Simulation summary

[PBEsol] ZrTi2NbN4 in Cmmm: volume = 10.3 Å³ per atom
[r2SCAN] LiAgCuTe2 in C2/m: D(E) averaged from about 0.2 eV below to about 0.2 eV above E_F = 0.336 states/eV per atom
[r2SCAN] TaSnC2 in P-4m2: total density of states (TDOS) at E_F = 0.379 states/eV per atom, mean Fermi velocity ⟨v_F⟩ = 5.529 10⁵ m/s
[SCAN] YBaCuCrO5 in P4mm: D(E) averaged from about 0.2 eV below to about 0.2 eV above E_F = 0.229 states/eV per atom, near-E_F spin polarization = 66.72 %, largest single-site spin moment (m_max) = 2.637 μB